{"formula": "rhombohedral Pt₃RhSr₂", "sg": "R-3m", "xc": "DFT-r2SCAN", "unscreened Drude plasma energy [eV]": 4.01, "lowest plasmon frequency [eV]": 22.06, "LSPR quality factor −ε′/ε″ (λ = 633 nm)": 0.49, "solar absorptance at zero transmittance [%]": 38, "VLT (10 nm film) [%]": 26, "spectral width of the hyperbolic regime [eV]": 0.00}
{"formula": "tetragonal RhWTa₂", "sg": "P4/mmm", "xc": "DFT-r2SCAN", "unscreened Drude plasma energy [eV]": 5.02, "lowest of the three principal unscreened plasma energies [eV]": 4.87, "lowest plasmon frequency [eV]": 22.69, "solar absorptance at zero transmittance [%]": 38, "VLT (10 nm film) [%]": 13, "spectral width of the hyperbolic regime [eV]": 0.00}